First-principles data

With transition-state theory on rev-vdW-DF2//r2SCAN+rVV10, we obtain for (dimethylamino)dimethyl(3,3,3-trifluoropropyl)silane adsorbed on TiN (100), bare (1.16 nm² periodic slab, gas held at 10 Pa) (remark: not checked against measurements) a log10 θeq of the intact molecule at 250 °C, neglecting reactions of -6.3.
With transition-state theory on rev-vdW-DF2//r2SCAN+rVV10, we obtain for H2O adsorbed on a full inhibitor layer of acetic acid (bound by AcOH + OH* → C2H3O2* + H2O; 6.7 per nm²) on amorphous HfO2 with 6.7 OH per nm² (1.19 nm² cell) (remark: r2SCAN+rVV10 missed its lab check on layers' densities and losses; one patch of a glass that a learned potential made) an Arrhenius desorption activation energy of the intact molecule at 250 °C of 0.45 eV, a log10 k_des (k_des in s⁻¹) for desorption of the intact molecule at 150 °C of 10.6, a log10 k_des (k_des in s⁻¹) for desorption of the intact molecule at 250 °C of 11.6, a log10 k_des (k_des in s⁻¹) for desorption of the intact molecule at 350 °C of 12.3 and a log10 k_des (k_des in s⁻¹) for desorption of the intact molecule at 450 °C of 12.8.
With transition-state theory on r2SCAN+rVV10, we obtain for the reaction Ru(acac)2(CO)2 → Ru(acac)2(CO)* + CO* (Ru(acac)2(CO)2 = bis(acetylacetonato)dicarbonylruthenium) at a full inhibitor layer of acetic acid (bound by AcOH → C2H3O2* + ½ H2; 7.6 per nm²) on bare ruthenium(0001) (1.57 nm² periodic slab, gas held at 10 Pa) (remark: not checked against measurements; from a constrained structure, not a true saddle; its electronic state is in doubt; the inhibitors move aside, over an unknown barrier; with estimated vibrations) a log10 of the forward prefactor in s⁻¹ at 250 °C, with the adsorbed state as the initial state of 11.4 and a log10 of the forward rate constant from the adsorbed state (s⁻¹) at 250 °C of -46.3.
With transition-state theory on ωB97M-V//r2SCAN+rVV10, we obtain for the reaction O-H* + Ir(MeCp)(chd) → O-Ir(chd)* + MeCpH (Ir(MeCp)(chd) = (1,3-cyclohexadiene)(methylcyclopentadienyl)iridium) on methylated a-SiO₂ (SiOCH model) with 2.8 Si-CH₃ and 1.4 OH per nm² (1.45 nm² periodic slab, gas held at 10 Pa) (remark: r2SCAN+rVV10 missed its lab check on sticking probabilities; one patch of a glass that a learned potential made; the slab may have a lower form) an Arrhenius Ea of the reaction from the adsorbed state at 250 °C of 1.76 eV, a log10 of the forward rate constant from the adsorbed state (s⁻¹) at 250 °C of -4.2, a log10(k_rev/s⁻¹) at 250 °C of 6.8 and a log10 of the reaction probability at 250 °C of -15.0.
With optB88-vdW//r2SCAN+rVV10, we obtain for the reaction Ru(tmm)(CO)3 → C7H5O3Ru* + H* (by C-H scission, on the surface's metal atoms; Ru(tmm)(CO)3 = tricarbonyl(trimethylenemethane)ruthenium) on Cu(100), with half a layer of Cl in fourfold hollows (c(2×2)) (1.01 nm² cell) (remark: not checked against measurements) an energy change of reaction from isolated reactants to adsorbed products of 1.74 eV.
Calculations on the reaction Al(iBu)3 → C12H26Al* + H* (by C-H scission; Al(iBu)3 = triisobutylaluminium) at a full inhibitor layer of butanethiol (bound by BuSH → C4H9S* + ½ H2; 6.1 per nm²) on bare tungsten(110) (1.48 nm² of surface per supercell) with rev-vdW-DF2//r2SCAN+rVV10 (remark: not checked against measurements; from a constrained structure, not a true saddle) yield a ΔE‡ relative to the separated reactants of 4.77 eV, an activation barrier from the adsorbed state of 5.26 eV and a shift of the transition-state energy by the inhibitor, inhibited less uninhibited surface, each at its best site of 6.97 eV.